DFT results

## AgCu2Al in Imm2, uniaxially strained by -0.8% along [001]
DFT-PBEsol results
atomic volume: 13.4 Å³ per atom

## Y2GaAlO6 in R3
SevenNet-0+D3(BJ) (machine-learned potential) results
atomic volume: 10.8 Å³ per atom